First-principles data

With hybrid DFT (HSE06), we obtain for Co2Cu4Ba4O4SeS3 (space group Amm2, #38) (remark: doubtful: it includes the strain energy of another functional's geometry) a formation energy referenced to the I4/mmm phases of Ba2Cu2CoO2S2 and Ba2Cu2CoO2Se2 of 2.111 meV per atom.